Within WC, orthorhombic Sn2CSi5 (Cmm2, No. 35) ([100] axis strained uniaxially by -1%) (remark: doubtful) is found to have an energy relative to the unstrained structure of 0.560 meV atom⁻¹.
Zn3S2Se (Cm) (-1.6% uniaxial strain along [100]) was studied in Stillinger-Weber (force field), where its energy relative to the unstrained structure equals 1.557 meV atom⁻¹ and its stress along the uniaxial loading direction (positive for tension) equals -1.464 GPa.
orthorhombic vanadium(II) selenide (Cmcm, No. 63) ((001) plane strained biaxially by +1%) was studied in MACE-MPA-0 (machine-learned potential) (remark: doubtful: it relaxed to a cell whose proportions differ from the given one's by over 8%), where its energy relative to the unstrained structure equals 0.888 meV atom⁻¹ and its mean biaxial stress (tension positive) equals 0.808 GPa.
monoclinic HfTaC2 (Cm, No. 8) ((001) plane strained biaxially by -2%) was studied in MACE-MPA-0 (machine-learned potential), where its energy relative to the unstrained structure equals 22.30 meV atom⁻¹ and its mean biaxial stress (tension positive) equals -15.62 GPa.
15R-carborundum ((0001) plane strained biaxially by +0.75%) was studied in PET-OMat-S (machine-learned potential), where its energy relative to the unstrained structure equals 2.059 meV atom⁻¹ and its mean biaxial stress (tension positive) equals 4.144 GPa.
cubic barium boride (Pm-3m, No. 221) ((110) in-plane biaxial strain of -3.6%, no out-of-plane cell relaxation) was studied in GGA-PBEsol, where its energy relative to the unstrained structure equals 38.08 meV atom⁻¹ and its mean biaxial stress (tension positive) equals -16.67 GPa.
Within PET-MAD-S 1.6 (machine-learned potential), CdZn2S3 (P3m1) (-1.2% biaxial strain in the (0001) plane) is found to have an energy relative to the unstrained structure of 2.428 meV atom⁻¹ and a mean biaxial stress (tension positive) of -1.522 GPa.
beta-trisilicon tetranitride ((11-20) plane strained biaxially by +1.6%) was studied in r2SCAN+D4, where its energy relative to the unstrained structure equals 8.216 meV atom⁻¹ and its mean biaxial stress (tension positive) equals 7.835 GPa.
trigonal TiAsCl (P3m1, No. 156) ((0001) plane strained biaxially by +0.5%) was studied in PET-OMAD-S+D3(BJ) (machine-learned potential), where its energy relative to the unstrained structure equals 0.150 meV atom⁻¹ and its mean biaxial stress (tension positive) equals 0.265 GPa.
Within SCC-DFTB (tight binding), hexagonal diamond elemental silicon ([1-100] axis strained uniaxially by +2.4%) is found to have an energy relative to the unstrained structure of 5.803 meV atom⁻¹ and a stress along the uniaxial loading direction (positive for tension) of 3.808 GPa.
trigonal CdHgSeTe (P3m1, No. 156) ((0001) plane strained biaxially by -2%) was studied in TPSS, where its energy relative to the unstrained structure equals 5.735 meV atom⁻¹ and its mean biaxial stress (tension positive) equals -1.387 GPa.
Within GGA-PBEsol, tetragonal K2PtH4 (I4/mmm, No. 139) ([100] axis strained uniaxially by -1.6%) is found to have an energy relative to the unstrained structure of 0.369 meV atom⁻¹ and a stress along the uniaxial loading direction (positive for tension) of -0.330 GPa.